| crystal | space group | functional | result | measured |
|---|---|---|---|---|
| NaScMnH$_7$ | P1, No. 1 | PBE | magnetic moment 0.0 μB per atom | - |
| AcCl$_2$F | P6$_3$/mmc, No. 194 | r²SCAN+rVV10 | formation energy -3.5 eV per atom | - |
| Cs$_2$Cd$_3$Se$_4$ | Ibam, No. 72 | PBE | density 4.95 g/cm³; cohesive energy 2.46 eV/atom | - |
| PbCu(AsO$_4$)(OH) | Pnma, No. 62 | r2SCAN | volume 12 Å³ per atom | - |
| TlPt$_2$Se$_3$ | P$\bar{3}$m1, No. 164 | r2SCAN | formation energy -0.5 eV per atom | - |
| K4Cu4AlF15 | Pm | HSE06 | largest atomic moment 0.82 μB; magnetisation 0.00 T; lead of parallel spins over the best other order -36 meV per magnetic atom | - |
| NaAuI$_2$ | P$\bar{4}$2m, No. 111 | r²SCAN+rVV10 | calculated band gap 1.4 eV | - |
| arsenic pentachloride | P1, No. 1 | r²SCAN+D3 | magnetic moment 0.0 μB per atom | - |
| PbBi$_2$Se$_4$ | R$\bar{3}$m, No. 166 | rev-vdW-DF2 | density 7.68 g/cm³; energy above competing phases 0 meV/atom | - |
| hexagonal CsMnF3 | P63/mmc | r²SCAN+rVV10 | formation energy -3.0 eV per atom | - |
| RbLi3SiO4 | P2 | HSE06 | calculated band gap 5.9 eV | - |
| RuPI | P2$_1$3, No. 198 | r2SCAN | density 7.53 g/cm³; energy above competing phases 334 meV/atom; cohesive energy 3.75 eV/atom | - |
| Ba$_8$Co$_8$O$_{23}$ | Cm, No. 8 | r²SCAN+U | formation energy -2.0 eV per atom | - |
| LiTaNbO5(OH) | P1 | r²SCAN+rVV10 | density 5.94 g/cm³; cohesive energy 6.28 eV/atom | - |
| beryllium hydride | C222, No. 21 | HSE06 | calculated least direct gap 6.64 eV; density 0.79 g/cm³ | BeH2 (amorphous): density = 0.65 g/cm³ (298 K) |
| TlAlSe$_3$ | Cc, No. 9 | HSEsol | calculated least direct gap 2.45 eV; density 5.62 g/cm³; energy above competing phases 36 meV/atom | - |